DFT results

AuSn4Te5 (I4/mmm, tetragonal)
functional: r2SCAN+rVV10
reflectance (450 nm): 69 %
reflectance (550 nm): 74 %
reflectance (633 nm): 76 %
reflectance (650 nm): 75 %

AmTeO5 (P-1)
functional: r²SCAN
nearest neighbours (Te–O): 1.88 Å
nearest neighbours (Am–O): 2.10 Å

Ti2OsPdSb2 (I-42d)
functional: r2SCAN+SOC
valence spin splitting: 0.00 meV
conduction spin splitting: 0.00 meV

paranatrolite (Na2Al2Si3O10·3H2O)
functional: r²SCAN
bulk modulus: 50 GPa

NaZn2GaCl6 (C2/c)
functional: r2SCAN+rVV10
field gradient Vzz (Na): -0.68 ×10²¹ V/m²
field gradient's asymmetry (Na): 0.09
quadrupole coupling size (Na): 1.71 MHz
highest NQR line (Na): 0.855 MHz
field gradient Vzz (Zn): 3.18 ×10²¹ V/m²
field gradient's asymmetry (Zn): 0.93

K2CuSbCl6 (P1, triclinic)
functional: r2SCAN+rVV10
nearest neighbours (Cu–Cl): 2.25 Å
nearest neighbours (Sb–Cl): 2.51 Å
nearest neighbours (K–Cl): 3.00 Å

HfNb4S8 (P63/mmc)
functional: r2SCAN shifted to the HSE06 gap
refractive index at long wavelengths: 3.74
electronic permittivity: 14.0
refractive index at 589 nm: 4.25
birefringence at long wavelengths: 0.533
birefringence at 589 nm: 0.871
onset of direct absorption at 1 per μm: 0.88 eV

GaSn4Te5 (Immm, orthorhombic)
functional: r2SCAN+rVV10
unscreened plasma energy of free electrons: 3.88 eV
lowest plasmon: 14.93 eV
plasmonic quality −ε1/ε2 at 633 nm: 0.50
sunlight absorbed by an opaque piece: 35 %
daylight through a 10 nm film: 13 %
width of hyperbolic range: 0.00 eV

NaTl4Cl5 (C2/m, monoclinic)
functional: HSE06
calculated least direct gap: 3.44 eV
calculated band gap with spin-orbit coupling: 3.09 eV
calculated least direct gap with spin-orbit coupling: 3.24 eV

C8H11Cl3CuN4O3 (P-1)
functional: r2SCAN+rVV10
electron density of states mass: 12 m_e
effective density of conduction states at 300 K: 1.1e+21 per cm³
distance to the next conduction band of its spin: 0.06 eV
distance to the conduction bottom of the other spin: 0.84 eV
hole mass: 17 m_e
hole density of states mass: 7.8 m_e

La6Ir2O (P21/c, monoclinic)
functional: r²SCAN
electrons per atom (filled shells, O 2p): 4.7
band centre from the Fermi level (filled shells, O 2p): -5.03 eV

HfTiCu (P4/mmm, tetragonal)
functional: r²SCAN
absorption of a small sphere in water (400 to 700 nm): 14 μm²/μm³
absorption of a small sphere in water (700 to 1350 nm): 4.4 μm²/μm³

Tl2Mg(SO4)2·6H2O (P21/c, monoclinic)
functional: r²SCAN
bulk modulus: 27 GPa

Rb3UI2Br6 (C2/m)
functional: r2SCAN+U
nearest neighbours (U–Br): 2.69 Å
nearest neighbours (Rb–Br): 3.52 Å
nearest neighbours (Rb–I): 3.56 Å

Ca5Mg (P4/mmm, tetragonal)
functional: r²SCAN
daylight through a 10 nm film: 64 %
width of hyperbolic range: 0.00 eV
mean interband ε2 from 800 to 2500 nm: 21

Y3Ir2Si (Pnma, orthorhombic)
functional: r²SCAN
resistivity times mean free path along worst axis: 39.6 ×10⁻¹⁶ Ω m²

Ca4AsTe2Cl (P2/m)
functional: r2SCAN+rVV10
volume: 28.9 Å³/atom

LiGdCu2As2 (P-3m1, trigonal)
functional: r²SCAN
nearest neighbours (Cu–As): 2.43 Å
nearest neighbours (Li–Cu): 2.62 Å
nearest neighbours (Gd–As): 2.97 Å

HfZr2Al2 (P4/mbm, tetragonal)
functional: r²SCAN
formation energy: -0.42 eV/atom

BaAg3Al5 (Cmcm, orthorhombic)
functional: r²SCAN
mean Bader charge (Ba): 1.29 e
mean Bader charge (Ag): -1.85 e
mean Bader charge (Al): 0.85 e

Ta5Pd2 (I4/mmm)
functional: r²SCAN
formation energy: -0.23 eV/atom

Ca2MgAu4Zn3 (P-4m2)
functional: r²SCAN
reflectance (450 nm): 73 %
reflectance (550 nm): 76 %
reflectance (633 nm): 78 %
reflectance (650 nm): 80 %

Rb2GeF6 (rubidium hexafluorogermanate) (P-3m1, trigonal)
functional: r²SCAN
nearest neighbours (Ge–F): 1.81 Å
nearest neighbours (Rb–F): 2.95 Å

RbAsH2 (Pmmn, orthorhombic)
functional: r²SCAN
mean Bader charge (Rb): 0.81 e
mean Bader charge (As): -0.16 e
mean Bader charge (H): -0.32 e